Task: estimate the HSE06 (our DFT code, unrelaxed) result for the As dopant occupying Si site 2 in layer 3 of an amorphous Ti<sub>0.50</sub>(Si,Ge)0.50 contact to Si<sub>0.5</sub>Ge<sub>0.5</sub> (2 Ge and 2 Si nearest neighbors, sample 12).
Answer: segregation energy from the bulk -0.693 eV and shift of the electron barrier -1.07 eV

Q: What does r2SCAN (VASP, relaxed) give for the B-doped a-Ti<sub>0.50</sub>(Si,Ge)0.50/Si<sub>0.5</sub>Ge<sub>0.5</sub> interface (sample 17, dopant on Si site 8 of the film, next to 7 Ti, 1 Ge and 1 Si)?
A: The segregation energy from the bulk is 0.363 eV, the shift of the electron barrier is 0.0937 eV and the volume added by the dopant is 1.04 Å³.

Task: estimate the HSE06 with spin–orbit coupling result for Sb for Si in the film (site 13, with 5 Ti and 4 Si as neighbours) at a contact of amorphous Ti0.33Si0.67 on Si, sample 4.
Answer: segregation energy from the bulk 0.77 eV and shift of the electron barrier -0.106 eV

Task: estimate the r2SCAN (our DFT code, unrelaxed) result for the amorphous Ti<sub>0.50</sub>(Si,Ge)0.50 contact to Si<sub>0.5</sub>Ge<sub>0.5</sub> with Ge replaced by Ga at film site 3 (neighbouring atoms 4 Ti, 2 Ge and 1 Si, sample 4).
Answer: segregation energy from the bulk -0.347 eV and shift of the electron barrier 0.0361 eV

Task: estimate the r2SCAN (VASP, relaxed) result for the Si/amorphous Ti<sub>0.50</sub>Si<sub>0.50</sub> interface (sample 7) with P in place of Si at site 1 of layer 2 (neighboring atoms: 1 Ti and 4 Si).
Answer: segregation energy from the bulk -0.362 eV, shift of the electron barrier -0.194 eV and volume added by the dopant -2.27 Å³

Q: What does r2SCAN (VASP, relaxed) give for substitutional Sb on Ge site 3 of plane 4, with 3 Ge and 1 Si nearest neighbors, in sample 3 of an amorphous Ti<sub>0.50</sub>(Si,Ge)0.50 contact to Si<sub>0.5</sub>Ge<sub>0.5</sub>?
A: The segregation energy from the bulk is -0.6 eV, the shift of the electron barrier is -0.637 eV and the volume added by the dopant is 11.7 Å³.

Q: What does r2SCAN (VASP, relaxed, spin orbit: False) give for interstitial In in the amorphous film of an a-Ti<sub>0.33</sub>(Si,Ge)0.67/Si<sub>0.5</sub>Ge<sub>0.5</sub> contact (site 1, 1 Ge and 4 Si neighbors, sample 3)?
A: The segregation energy from the bulk is -0.952 eV, the shift of the electron barrier is -0.160 eV and the volume added by the dopant is 3.97 Å³.

Q: What does r2SCAN (VASP, relaxed) give for the P-on-Si substitution with 2 Ti, 1 Ge and 3 Si neighbours at the a-Ti<sub>0.50</sub>(Si,Ge)0.50-on-Si<sub>0.5</sub>Ge<sub>0.5</sub> contact (layer 1, site 1, sample 4)?
A: The segregation energy from the bulk is -0.807 eV, the shift of the electron barrier is -0.0584 eV and the volume added by the dopant is 0.973 Å³.